Computed values

At the r2SCAN meta-GGA level, Mg3Mo2Al18 (Fd-3m) shows a CIELAB lightness of 85, a colour parameter a* of 1, a b* of -1 and a CIELAB chroma of 1. At the r²SCAN+rVV10 level, hexagonal ZnC (P6₃/mmc, No. 194) shows a CIELAB lightness of 61, a colour parameter a* of 25, a b* of -13 and a CIELAB chroma of 28. According to r2SCAN meta-GGA, hexagonal Ac₂Mg₆Si₃ (P-62m, No. 189) has a CIELAB lightness of 82, a colour parameter a* of -1, a b* of 4 and a CIELAB chroma of 4. At the r2SCAN meta-GGA level, orthorhombic Nb₂Au₂Al (Cmmm, No. 65) shows a CIELAB lightness of 79, a colour parameter a* of -3, a b* of 3 and a CIELAB chroma of 4.